{"formula": "Mg2SeTe", "sg": "R-3m", "xc": "LDA", "calculated minimum direct energy gap [eV]": 1.262}
{"formula": "AlLiK2H6", "sg": "Fm-3m", "case": "at 4.5 GPa", "xc": "LDA", "mean atomic volume [Å³ per atom]": 9.8}
{"formula": "ordered ScTe0.5Se1.5", "sg": "P1", "xc": "PBEsol", "heat of formation [eV/atom]": -1.27}
{"formula": "PtLaSbO6", "sg": "P312", "case": "+1.6% biaxial strain in the (0001) plane", "xc": "PBEsol", "wavenumber of the lowest-lying optical phonon at the Brillouin zone centre (negative if imaginary) [cm-1]": 113.5, "mean clamped-ion dielectric constant": 5.091, "orientationally averaged refractive index in the long-wavelength limit": 2.256, "linear birefringence (e-ray index minus o-ray index)": -0.280}
{"formula": "magnetite (iron(II,III) oxide)", "case": "+3% uniaxial strain along [001], other dimensions held", "xc": "r²SCAN", "DOS within ~0.4 eV of EF [states/eV per atom]": 0.503, "spin polarization ratio near the Fermi energy [%]": -99.96, "largest local magnetic moment (spin contribution) [μ_B]": 3.968, "E(ε) − E(0) [meV per atom]": 7.767, "uniaxial tensile stress (negative in compression) [GPa]": 7.528, "experimental value": "unstrained Fe3O4 (Fd-3m): ordered moment 4 μB (powder, for Fe, 298 K, A (tetrahedral) site, room temperature uncertain)"}
{"formula": "strontium orthoplumbate", "sg": "P2_1/m", "xc": "AM05", "remark": "doubtful", "harmonic mean of the directional hole effective masses [m_0]": 2.882}
{"formula": "PtNiCu2", "sg": "P4/mmm", "xc": "MACE-MPA-0 (machine-learned potential)", "Voigt–Reuss–Hill shear modulus [GPa]": 61.89, "E_Hill [GPa]": 165.0, "C11 [GPa]": 208.4, "C12 [GPa]": 145.3, "C13 [GPa]": 142.7, "C33 [GPa]": 203.5}
{"formula": "Ba2HgAsSb", "sg": "P21/m", "xc": "PET-OMAD-S (machine-learned potential)", "Voigt–Reuss–Hill shear modulus [GPa]": 16.22, "E_Hill [GPa]": 41.04, "νH": 0.265, "polycrystalline P-wave velocity [km s⁻¹]": 2.846, "transverse elastic wave velocity in the polycrystal [km s⁻¹]": 1.610, "elastic Debye temperature θD [K]": 161.9}
{"formula": "CdLiCl3", "sg": "Pm-3m", "xc": "LDA", "remark": "without LO-TO splitting", "highest-frequency Γ mode without LO–TO splitting [cm-1]": 293}
{"formula": "AgBTe2", "sg": "C2/m", "xc": "r2SCAN+D3(BJ)", "heat of formation [eV/atom]": 0.09}
{"formula": "Zn2Mg2Se3Te", "sg": "Pm", "xc": "PET-OMAD-S (machine-learned potential)", "mean atomic volume [Å³ per atom]": 25.7}
{"formula": "MgCaSrPAs", "sg": "Cmc2_1", "xc": "HSE06", "remark": "without LO-TO splitting", "highest-frequency Γ mode without LO–TO splitting [cm-1]": 337}
{"formula": "Ga2PAs", "sg": "P3m1", "xc": "HSE06", "calculated minimum direct energy gap [eV]": 1.661, "experimental value": "GaP0.5As0.5 (alloy, F-43m): smallest direct gap 2.04 eV (polycrystal, 1e+17 carriers per cm³, 300 K, electroreflectance)"}
{"formula": "ordered In0.2Al0.8P", "sg": "R3m", "xc": "M05-2X", "calculated minimum direct energy gap [eV]": 5.024}
{"formula": "Ni2ZrP2", "sg": "P-3m1", "xc": "HSE06", "remark": "doubtful: it includes the strain energy of another functional's geometry", "heat of formation [eV/atom]": -0.98}
{"formula": "ZnHg2Be3S6", "sg": "P3m1", "case": "-3.6% biaxial strain in the (0001) plane, other dimensions held", "xc": "TASK", "calculated minimum direct energy gap [eV]": 0.661}
{"formula": "scandium(III) selenide", "sg": "C2/c", "xc": "r²SCAN", "remark": "without LO-TO splitting", "highest-frequency Γ mode without LO–TO splitting [cm-1]": 311}
{"formula": "Mo2N", "sg": "R-3m", "case": "at 8 GPa", "xc": "HISS+SOC", "calculated bandgap energy [eV]": 0.00, "experimental value": "Mo2N (phase not stated) at ambient pressure: band gap 0 eV (a metal, no gap)"}
{"formula": "Al3GaTe6", "sg": "P1", "xc": "evGW0@r2SCAN", "calculated bandgap energy [eV]": 1.53}
{"formula": "CaCdOS", "sg": "P63mc", "xc": "HSE06", "calculated bandgap energy [eV]": 2.82}
{"formula": "AgBSe2", "sg": "I-42d", "xc": "DD-r2SCANH", "calculated bandgap energy [eV]": 2.72}
{"formula": "AgCoBa2C", "sg": "P4/mmm", "case": "at 6 GPa", "xc": "vdW-DF2", "DOS within ~0.2 eV of EF [states/eV per atom]": 0.609}
{"formula": "ordered BaS0.25Se0.75", "sg": "Cmmm", "xc": "r²SCAN", "calculated minimum direct energy gap [eV]": 2.408}
{"formula": "CuAlS2", "sg": "R-3m", "xc": "AFQMC", "energy of cohesion [eV/atom]": 4.222}